Calculated properties

Q: What does HSE06 hybrid DFT give for Mo on Al's site in alpha-Al2O3 (R-3c) (charge +1, spin 1, about C1 symmetry, nucleus: Al with 6 O at 1.82 to 2.01 Å, 2.87 Å from the atom with the most spin)?
A: The ²⁷Al CQ is -2.70 MHz, the asymmetry parameter η is 0.29, the site spin magnetisation (Voronoi-cell integration) is 0.003 electrons and the site-projected net spin of s character (PAW sphere) is 0.001 electrons.

Q: What does r2SCAN on HSE06 geometries give for a Sb substitutional on N (Sb_N) in wurtzite AlN (charge +1, spin 1/2, about C3v symmetry, nucleus: Al with 4 N at 1.88 to 1.90 Å, 3.56 Å from the atom with the most spin, mean of 6 alike)?
A: The ²⁷Al CQ is 2.09 MHz and the site spin magnetisation (Voronoi-cell integration) is 0.000 electrons.